DFT results

[rev-vdW-DF2] a-InGaZnO4 terminated by OH at an areal density of 6.9 nm⁻², band of the Ga-O stretch of OH bonded to Ga (one mode per cell) at the reacting site before the step O-H* + O-SiH3* → (O)2SiH2* + H2 (earlier: SiH3(NiPr2) binds at O-H and loses NiPr2 as HNiPr2), A_cell = 1.2 nm² (remark: such values missed their lab check in r2SCAN+rVV10; one small patch, and a learned potential made the glass): vibrational frequency in the harmonic approximation = 587 cm⁻¹
[RPBE at r²SCAN's lattice] HfSiO4 [I4_1/amd], Si_Hf-B_Si complex, charge -1, Cs symmetry, local vibrational mode: the 2nd highest of 3, mainly a stretch of O-B, in a phonon gap (remark: its lab check passed, but had no case like this): harmonic mode frequency ω (96-site supercell, Brillouin zone sampled at one point) = 830 cm⁻¹
[r²SCAN+rVV10] α-cristobalite SiO2(101) slab bearing 4.9 single silanols (≡Si-OH) per square nanometer of surface, band of the Si-O stretch of OH bonded to Si (the higher in wavenumber of 2 such; 3 modes per cell) at the reacting site after the step O-SiMe3* + Sn(NMe2)4 → O-Sn(NMe2)3* + SiMe3(NMe2) (earlier: SiMe3(NMe2) binds at O-H and loses NMe2 as HNMe2), A_cell = 1.6 nm² (remark: such values missed their lab check in r2SCAN+rVV10; the product may have lower forms): harmonic band position averaged over modes with intensities as weights = 964 cm⁻¹, harmonic frequency ω of the deuterated analog (D for H) = 951 cm⁻¹
[RPBE at r²SCAN's lattice] baddeleyite (ZrO2), Si_Zr-Hf_Zr complex, charge -1, C1 symmetry, local vibrational mode: the 2nd highest of 2, mainly a stretch of O-Si (remark: its lab check passed, but had no case like this; may lie within the host's longitudinal optical band): vibrational frequency in the harmonic approximation = 802 cm⁻¹
[rev-vdW-DF2] hydroxylated monoclinic HfO2(-111) with terminal and bridging OH densities of 2.3 and 2.3 nm⁻² respectively, band of the bend of OH bonded to Al and Hf (the higher in wavenumber of 2 such; one mode per cell) at the reacting site after the step O-H* + AlEt3 → O-AlEt2* + C2H6, A_cell = 1.3 nm² (remark: such values missed their lab check in r2SCAN+rVV10; the product may have lower forms): vibrational frequency in the harmonic approximation = 944 cm⁻¹
[PBEsol at r²SCAN's lattice] monoclinic Ga2O3, Ti_Ga-Si_Ga complex, charge +1, at a 4-fold site of Ga and a 6-fold site of Ga, Cs symmetry, local vibrational mode: the highest of 4 (remark: its lab check passed, but had no case like this): vibrational frequency in the harmonic approximation = 872 cm⁻¹
[r²SCAN+rVV10] β-Si3N4(0001) with surface densities of 6.0 nm⁻² for NH2 and 6.0 nm⁻² for NH, band of the C-C stretch of CH bonded to two C and Hf (mixed with the bend of CH bonded to two C and Hf; C-C stretch of CH3 bonded to C; the highest in wavenumber of 3 such; one mode per cell) at the reacting site after the step N-H* + Hf(MeCp)2Me(OMe) → N-Hf(MeCp)2(OMe)* + CH4, A_cell = 1.5 nm² (remark: such values missed their lab check in r2SCAN+rVV10; the product may have lower forms): vibrational frequency in the harmonic approximation = 1524 cm⁻¹, harmonic frequency ω of the deuterated analog (D for H) = 1483 cm⁻¹
[rev-vdW-DF2] uncovered (110) face of molybdenum, band of the rock of CH3 bonded to Mo and Si (mixed with the rock of CH3 bonded to Si; the higher in wavenumber of 2 such; one mode per cell) at the reacting site before the step F* + SiMe3* → SiMe3F (earlier: SiMe3F dissociates at its bond to F), A_cell = 1.1 nm² (remark: such values missed their lab check in r2SCAN+rVV10): vibrational frequency in the harmonic approximation = 823 cm⁻¹
[rev-vdW-DF2] otherwise H-terminated Si(110), band of the antisymmetric C-H stretch of CH3 bonded to Si (2 modes per cell) at the reacting site after the step SiH3CH3(g) → SiH2CH3* + H* (at two bonded surface atoms (bare Ge and bare Ge)), A_cell = 1.3 nm² (remark: the product may have lower forms): harmonic band position averaged over modes with intensities as weights = 3015 cm⁻¹
[r²SCAN+rVV10] bare Ge(100), with buckled dimers (p(2×2)), band of the antisymmetric Si-C stretch of CH3 bonded to Si (mixed with the rock of CH3 bonded to Si; one mode per cell) at the reacting site after the step SiMe3(NMe2) → SiMe3* + NMe2*, 1.3 nm² cell (remark: the product may have lower forms): vibrational frequency in the harmonic approximation = 704 cm⁻¹, harmonic frequency ω of the deuterated analog (D for H) = 551 cm⁻¹
[r²SCAN] hexagonal GaN, V_N-B_Ga complex, charge +1, C3v symmetry, local vibrational mode: the highest of 5, 2-fold degenerate: vibrational frequency in the harmonic approximation = 920 cm⁻¹, harmonic frequency from the reduced set of displacements used to compare functionals = 928 cm⁻¹, harmonic vibrational frequency with the defect's ¹¹B replaced by ¹⁰B = 951 cm⁻¹
[r²SCAN+rVV10] (2×2)-O/Ru(0001), 0.25 ML in hcp hollow sites, band of the C-H stretch of CH3 bonded to N (the 3rd highest in wavenumber of 3 such; one mode per cell) at the reacting site after the step Ti(NMe2)4 → Ti(NMe2)3* + NMe2*, A_cell = 1.0 nm² (remark: such values missed their lab check in r2SCAN+rVV10; the product may have lower forms): vibrational frequency in the harmonic approximation = 2631 cm⁻¹, Morse-estimated fundamental ν_01 = 2450 cm⁻¹, harmonic frequency ω of the deuterated analog (D for H) = 1916 cm⁻¹
[PBEsol] uncovered (111) face of rhodium, band of the antisymmetric Ru-C stretch of CH bonded to two C and Ru (mixed with the skeletal bend at CH bonded to two C and Ru; 2 modes per cell) at the reacting site after the step RuCp2 → Ru(C5H5)* + C5H5*, A_cell = 1.0 nm² (remark: such values missed their lab check in r2SCAN+rVV10; the product may have lower forms): harmonic band position averaged over modes with intensities as weights = 333 cm⁻¹
[rev-vdW-DF2] OH-terminated α-Al2O3(0001) with 15.3 bridging OH nm⁻², band of the skeletal bend at CH bonded to two C and Ru (2 modes per cell) at the reacting site after the step Ru(chd)(CO)3 → Ru(chd)(CO)2* + CO (chd = 1,3-cyclohexadiene), A_cell = 1.4 nm² (remark: such values missed their lab check in r2SCAN+rVV10; the product may have lower forms): harmonic band position averaged over modes with intensities as weights = 585 cm⁻¹
[r²SCAN+rVV10] uncovered (111) face of iridium, band of the antisymmetric deformation of CH3 bonded to Al and Ir (the higher in wavenumber of 2 such; one mode per cell) at the reacting site before the step Cl* + AlMe2* → AlMe2Cl (earlier: AlMe2Cl monomer dissociates at its bond to Cl), A_cell = 1.0 nm² (remark: such values missed their lab check in r2SCAN+rVV10): vibrational frequency in the harmonic approximation = 1464 cm⁻¹, harmonic frequency ω of the deuterated analog (D for H) = 1054 cm⁻¹
[PBEsol at r²SCAN's lattice] zincblende SiC, H_i-V_C complex, 3C polytype, charge 0, C2v symmetry, local vibrational mode: the 2nd highest of 2, a bend or wag of H across its bonds to Si and Si: vibrational frequency in the harmonic approximation = 962 cm⁻¹
[r²SCAN+rVV10] bare Al(111), band of the antisymmetric C-H stretch of CH3 bonded to N (2 modes per cell) at the reacting site after the step SiMe3(NMe2) → SiMe3* + NMe2*, 1.1 nm² cell (remark: such values missed their lab check in r2SCAN+rVV10; the product may have lower forms): harmonic band position averaged over modes with intensities as weights = 3035 cm⁻¹, Morse-estimated fundamental ν_01 = 2900 cm⁻¹, harmonic frequency ω of the deuterated analog (D for H) = 2246 cm⁻¹
[rev-vdW-DF2] (OH + H)/GaAs(110) at full coverage (one OH atop each surface Ga, one H atop each surface As), band of the bend of OH bonded to Ga (the higher in wavenumber of 2 such; one mode per cell) at the reacting site after the step O-H* + SiMe3(NMe2) → O-SiMe3* + HNMe2, A_cell = 1.4 nm² (remark: the product may have lower forms): vibrational frequency in the harmonic approximation = 895 cm⁻¹
[HSE06 at r²SCAN's lattice] zinc-blende InP [F-43m], O on P's site next to O on P's site, charge +2, C2v symmetry, local vibrational mode: the highest of 6, shared by the defect's O and O (remark: the structure may be metastable in r2SCAN): harmonic mode frequency ω (64-site supercell, Brillouin zone sampled at one point) = 434 cm⁻¹